{"compound": "cubic IrNiCuAl", "space_group": "F-43m", "system": "lattice fixed to that of IrPtCuAl", "method": "r2SCAN", "computed band gap [eV]": 0.00}
{"compound": "rhombohedral PbGe4S2Se3", "space_group": "R3m", "method": "HSEsol", "computed band gap [eV]": 0.59}
{"compound": "triclinic CdHBr", "space_group": "P1", "method": "DD-r2SCANH", "computed band gap [eV]": 3.87}
{"compound": "orthorhombic IrNiSi2", "space_group": "Pmm2", "method": "PBEsol", "computed band gap [eV]": 0.00}